First-principles data

| formula | symmetry | system | method | remark | result |
|---|---|---|---|---|---|
| LaNi(0 1 0) surface | Cmcm | NM calculation | DFT (PBE) | - | surface energy per unit area 0.59 J/m2 |
| BaOs<sub>2</sub>Si<sub>2</sub>(0 0 1) surface | I4/mmm | - | DFT (PBE) | - | electron work function 1.48 eV |
| Tl in Cu at 300 °C and −0.5 GPa | - | - | DFT (PBEsol) | positive pressure is hydrostatic tension | solute relaxation volume Ω<sub>rel</sub> 11.5 Å3; ν<sub>0</sub> 2.31 THz |
| CsTe<sub>3</sub>Y<sub>2</sub> | P-3m1 | - | DFT (PBE) | - | heat of formation -1.39 eV/atom |
| BaGa<sub>2</sub>Y(0 0 1) surface | Pmmn | - | DFT (PBE) | - | surface energy per unit area 0.17 J/m2 |
| Li7AlTa2O10 | P-1 | - | DFT (r2SCAN) | - | D<sub>calc</sub> 5.50 g/cm³; signed distance to the hull of all other phases (positive above) 16 meV per atom; energy of cohesion 5.69 eV/atom |
| AlBaCaPo<sub>5</sub>Y | Cmc2<sub>1</sub> | - | r2SCAN+rVV10 | - | D<sub>calc</sub> 6.92 g/cm³; energy of cohesion 3.98 eV/atom |
| AgPd<sub>3</sub> | Pm-3m | - | DFT (r2SCAN) | - | D<sub>calc</sub> 11.48 g/cm³; signed distance to the hull of all other phases (positive above) 10 meV per atom; energy of cohesion 3.82 eV/atom; density of states at the Fermi level 0.96 per eV per atom |
| AuPtSr<sub>2</sub>(1 1 1) surface | Fm-3m | - | DFT (r2SCAN) | - | surface energy per unit area 0.65 J/m2 |
| CdBe3Se4 | I-42m | - | r2SCAN+rVV10 | - | magnetic moment per atom 0.00 Bohr magnetons per atom |
| Nb<sub>3</sub>Si<sub>3</sub>Zr<sub>2</sub> | P6<sub>3</sub>/mcm | - | DFT (r2SCAN) | - | magnetic moment per atom 0.15 Bohr magnetons per atom |
| isolated zirconium in 2-nm-thick HfO<sub>2</sub> atop 1.25-nm-thick SiO<sub>2</sub> | - | - | VASP (HSE06 single points, Freysoldt) | - | BE 0.000 eV; log₁₀ of the threshold voltage shift ΔV<sub>th</sub> in mV -0.887; log₁₀ of the leakage current density through the gate stack in A/cm² -2.74; log₁₀ of the random telegraph noise (RTN) in µV 1.95 |
| CaMgSi | P4/nmm | - | DFT (r2SCAN) | - | heat of formation -0.48 eV/atom |
| As<sub>2</sub>Ba<sub>2</sub>Cd | Pmmn | neutral missing Cd atom (v<sub>Cd</sub>) | DFT (r2SCAN) | - | change in total cell magnetization due to one vacancy 0.00 μB |
| cubic AlF<sub>6</sub>K<sub>3</sub> | - | - | DFT (r2SCAN) | - | computed band-gap energy 7.42 eV |
| orthorhombic O<sub>3</sub>SnSr | Pnma | - | the study of doping limits (r2SCAN, against HSE06's band edges) | - | p-type Fermi-level pinning energy above the valence-band maximum 0.83 eV; n-type doping limit (E<sub>CBM</sub> − E<sub>F</sub>) -1.04 eV |